[DFT-LDA] polar orthorhombic (Pca2_1) Hf0.5Zr0.5O2, Y on 6.25% of cation sites, Ga on 6.25% of cation sites, compensating O vacancies on 3.12% of O sites, stress-free, one quasi-random Hf14Zr14Y2Ga2O62 cell (remark: not checked against measurements): ε_∞ (mean) = 5.16
[r2SCAN meta-GGA] Hf0.5Zr0.5O2, tetragonal, S.G. P42/nmc, clamped to the polar phase's (001) plane at -3% biaxial strain, in its own lowest orientation, one quasi-random Hf16Zr16O64 cell (remark: not checked against measurements): ε_∞ (mean) = 4.90
[DFT-LDA] t-phase HfO2 (P42/nmc) with 12.5% Sm (cation-site basis) and 3.12% compensating O vacancies (O-site basis), stress-free, one quasi-random Hf28Sm4O62 cell (remark: not checked against measurements; the tetragonal cell is distorted, and is tetragonal only on average; nearer to cubic than to tetragonal): ε_∞ (mean) = 5.10
[r2SCAN+rVV10] vacancy-compensated In-doped Pca2₁ Hf0.5Zr0.5O2, In on 12.5% of cation sites and vacancies on 3.12% of O sites, stress-free, one quasi-random Hf14Zr14In4O62 cell (remark: not checked against measurements): ε_∞ (mean) = 4.80
[r2SCAN meta-GGA] titanium-doped tetragonal-phase HfO2 (P42/nmc), doping level 6.25% of cation sites, clamped to the polar phase's (001) plane at 0% biaxial strain, in its own lowest orientation, one quasi-random Hf30Ti2O64 cell (remark: not checked against measurements; the tetragonal cell is distorted, and is tetragonal only on average): ε_∞ (mean) = 4.76
[r2SCAN meta-GGA] cerium-doped tetragonal-phase ZrO2 (P42/nmc), doping level 6.25% of cation sites, clamped to the polar phase's (111) plane at -1% biaxial strain, in its own lowest orientation, one quasi-random Zr30Ce2O64 cell (remark: not checked against measurements): ε_∞ (mean) = 5.20
[DFT (PBEsol)] oxygen-deficient tetragonal Hf0.75Zr0.25O2 (P42/nmc), 4.69% of O sites vacant with no charge compensation, stress-free, one quasi-random Hf24Zr8O61 cell (remark: not checked against measurements): ε_∞ (mean) = 6.04
[DFT (PBEsol)] t-phase HfO2 (P42/nmc) with 6.25% Y (cation-site basis) and 1.56% compensating O vacancies (O-site basis), clamped to the polar phase's (111) plane at +2% biaxial strain, in its own lowest orientation, one quasi-random Hf30Y2O63 cell (remark: not checked against measurements; the tetragonal cell is distorted, and is tetragonal only on average): ε_∞ (mean) = 5.04
[DFT (PBEsol)] monoclinic (P21/c) ZrO2 with Lu on 12.5% of the cation sites and compensating vacancies on 3.12% of the O sites, stress-free, one quasi-random Zr28Lu4O62 cell (remark: not checked against measurements): ε_∞ (mean) = 5.12
[r2SCAN+rVV10] monoclinic (P21/c) Hf0.5Zr0.5O2 with Al on 6.25% and Ge on 3.12% of cation sites and compensating vacancies on 1.56% of O sites, stress-free, one quasi-random Zr15Hf14Al2GeO63 cell (remark: not checked against measurements): ε_∞ (mean) = 4.61
[r2SCAN+rVV10] t-phase ZrO2 (P42/nmc) with 18.8% Y (cation-site basis) and 4.69% compensating O vacancies (O-site basis), stress-free, one quasi-random Zr26Y6O61 cell (remark: nearer to cubic than to tetragonal): ε_∞ (mean) = 4.86
[HSE06 hybrid DFT] tetragonal (P42/nmc) ZrO2 with La on 12.5% of the cation sites and compensating vacancies on 3.12% of the O sites, with the dopants filling adjacent cation planes in turn, normal to the polar phase's b axis, stress-free, Zr28La4O62 cell (remark: not checked against measurements; the tetragonal cell is distorted, and is tetragonal only on average): ε_∞ (mean) = 4.62
[r2SCAN+rVV10] monoclinic Hf0.5Zr0.5O2, space group P21/c, doped with magnesium (3.12% of cation sites) and containing 1.56% compensating oxygen vacancies, stress-free, one quasi-random Zr16Hf15MgO63 cell (remark: not checked against measurements): ε_∞ (mean) = 4.66
[r2SCAN meta-GGA] monoclinic (P21/c) HfO2 with La on 3.12% and Sc on 3.12% of cation sites and compensating vacancies on 1.56% of O sites, stress-free, one quasi-random Hf30LaScO63 cell (remark: not checked against measurements): ε_∞ (mean) = 4.53
[r2SCAN meta-GGA] zirconium-substituted P21/c HfO2 (75% of cation sites) with the dopants filling adjacent cation planes in turn, the planes stacked along the polar phase's b axis, stress-free, Zr24Hf8O64 cell (remark: not checked against measurements): ε_∞ (mean) = 4.78
[r2SCAN+rVV10] silicon-doped tetragonal-phase ZrO2 (P42/nmc), doping level 6.25% of cation sites, clamped to the polar phase's (001) plane at +1% biaxial strain, in its own lowest orientation, one quasi-random Zr30Si2O64 cell (remark: not checked against measurements; the tetragonal cell is distorted, and is tetragonal only on average): ε_∞ (mean) = 4.90